{"compound": "hydroxylated bixbyite Y2O3(111) surface with 3.1 bridging OH groups per nm²", "system": "surface Y atom (bonded to 5 O, and to O of the adsorbate; 1.2 Å below the adsorbate-free surface's top heavy atom) beside the adsorbed product of the step OH* + CF3COOH → O2CCF3* + H2O, adsorbed at a surface density of 0.52 × 10¹⁴ per cm²", "method": "r2SCAN+rVV10", "remark": "the product may have lower forms", "min. Y-O bond distance [Å]": 2.16, "largest bond length d(Y–O) [Å]": 2.44, "Y(surface)-O(adsorbate) bond distance [Å]": 2.62}